Benchmark for NbF3 (Pm-3m)

Density
- calculated, DFT-r2SCAN: 3.51 g/cm³
- calculated, DFT-PBE: 3.46 g/cm³
- lab: 4.02 g/cm³